## NaCl-type ScP, Zr-for-Sc substitution (ZrSc), Zr doping level: 12.5%
GGA-PBEsol results
DOS within ~0.4 eV of E_F: 0.180 states/eV per atom

## C15 LuFe2, Cu-for-Fe substitution (CuFe), Cu doping level: 25%
r²SCAN results
DOS within ~0.4 eV of E_F: 0.862 states/eV per atom
spin polarization near the Fermi level: -52.70 %
total spin magnetic moment of the cell: 5.825 μ_B
maximum site-projected spin moment: 2.493 μ_B

## Pt3PdSi4 (Pm, No. 6), Co-for-Pt substitution (CoPt) (site 2 of 3), 16.7% Co-doped, at a (010) biaxial strain of +1.5% (ordered structure's axes)
LDA results
DOS within ~0.4 eV of E_F: 0.260 states/eV per atom

## Cr2AgTe4 (I4_1/amd, No. 141)
GGA-PBEsol results
DOS within ~0.4 eV of E_F: 0.326 states/eV per atom
spin polarization near the Fermi level: 39.53 %
maximum site-projected spin moment: 2.905 μ_B

## Mo4S3Te5, As-for-Te substitution (AsTe) (site 2 of 5) in a sheet, As doping level: 20%
GGA-PBE results
DOS within ~0.4 eV of E_F: 0.441 states/eV per atom

## KLaFeTaO6 (P4mm, No. 99), neutral O monovacancy (VO) (site 2 of 4), supercell size: 30 atoms
r²SCAN results
remark: not the ground state
DOS within ~0.4 eV of E_F: 0.173 states/eV per atom
spin polarization near the Fermi level: -81.96 %
total spin magnetic moment of the cell: 11.23 μ_B
maximum site-projected spin moment: 3.578 μ_B

## TiNbRu4Al2 (R-3m, No. 166), Sn-for-Al substitution (SnAl), site fraction 1/8
LDA results
remark: doubtful
DOS within ~0.4 eV of E_F: 0.382 states/eV per atom

## TiMoTe4 (P-6m2), neutral O interstitial, 24-atom cell
optB88-vdW results
DOS within ~0.4 eV of E_F: 0.495 states/eV per atom